DFT results

Compound; Space group; Method; Magnetic moment per atom [μ_B/atom]
InIO5; C2/m; HSE06+D3; 0.00
PdTa2S6; C2/m; r²SCAN+rVV10; 0.00
rock-salt cesium hydride; -; r²SCAN+rVV10; 0.00
C11H9O10; P-3; PBE0; 0.00
Al2TeSe2; Cmc2_1; r²SCAN+rVV10; 0.00
thallium(I) iodide; I4/mmm; r²SCAN+rVV10; 0.00
BaSnAs2O6; R-3m; DFT (r2SCAN); 0.00
K2PbBe2F8; R-3m; DFT (r2SCAN); 0.00
LiNb2CS2; P-3m1; DFT (r2SCAN); 0.00
ThNH; R-3m; r²SCAN+rVV10; 0.00
BaIr2Al2; P4/nmm; DFT (PBE); 0.00
Lu2Pd; I4/mmm; DFT (r2SCAN); 0.00
NbCu2Si2; I4/mmm; DFT (r2SCAN); 0.00
Be2P2O7; Pmn21; DFT (r2SCAN); 0.00
aluminum monoxycarbide; Pna2_1; DFT (r2SCAN); 0.00
Sr3CaSnO6; R-3c; DFT (r2SCAN); 0.00